According to r2SCAN+D3(BJ), S(i)⁰ in WVS2Se2 in Pm, #6 (24-atom cell) has a largest shift of a host atom of 1.423 Å.

At the PBEsol+SOC level, the (100) surface of TaCo2Ni in I-4m2 (3.6 Å film) shows a net magnetic moment of 0.26 μB/atom.

According to r2SCAN+rVV10, V(O)⁰ (site 2 of 2) in SrCaCr2O8 in I-4m2, #119 (36-atom cell) has a calculated gap between filled and empty levels of 0.391 eV.

At the MACE-MPA-0 (machine-learned potential) level, Mo3Cu in Pm-3n, #223 shows a volume of 15.1 Å³/atom.